Calculated properties

ordered Sn0.4Ge0.6 [Cm], Sb atom occupying a Ge lattice site (site 5 of 6), 5.56% Sb substitution / PBEsol / DOS within ~0.4 eV of EF: 0.131 states/eV per atom
TiNb2Al9 [C2/m] / PBE / DOS within ~0.4 eV of EF: 0.281 states/eV per atom
NbTi3O8 [Cmmm], In atom occupying a Ti lattice site (site 1 of 2), site fraction 1/6 / PW91+U (remark: doubtful) / DOS within ~0.4 eV of EF: 0.201 states/eV per atom
NiSiAs [F-43m], Ga atom occupying a Si lattice site, site fraction 1/8 / PBEsol / DOS within ~0.4 eV of EF: 0.525 states/eV per atom
MoNiP [P-62m], neutral P on the Mo site, supercell size: 27 atoms / revPBE / DOS within ~0.4 eV of EF: 0.572 states/eV per atom
PbGe7 [P3m1] / LAK (remark: doubtful) / DOS within ~0.4 eV of EF: 0.084 states/eV per atom
tetragonal rutile VO2, neutral vanadium vacancy, supercell size: 24 atoms / PBEsol (remark: doubtful) / DOS within ~0.4 eV of EF: 0.402 states/eV per atom
LiNbSO [Pmm2], neutral S vacancy, 32-atom cell / PBE / DOS within ~0.4 eV of EF: 0.208 states/eV per atom
PbFe2ZrO6 [R3], neutral Pb on the Fe site (site 2 of 2), supercell size: 30 atoms / PBE (remark: not the ground state; doubtful) / DOS within ~0.4 eV of EF: 0.315 states/eV per atom / spin polarization P close to the Fermi level: 7.34 %
BaPb3 [Pm-3m] / PBEsol / DOS within ~0.4 eV of EF: 0.436 states/eV per atom
Hf3Zr4N7 [P-1] / r²SCAN / DOS within ~0.4 eV of EF: 0.311 states/eV per atom
B4N3As [Pmm2], Ge atom occupying a B lattice site (next to 4 N), 12.5% Ge substitution / PBE / DOS within ~0.4 eV of EF: 0.122 states/eV per atom